compound & method & remark & theoretical optical band gap (Tauc) [eV] \\
\hline
amorphous Nb-Ti-O (cation ratio Nb:Ti = 88:12) & r²SCAN with HSE06's shift & a learned potential made the glass & 4.11 \\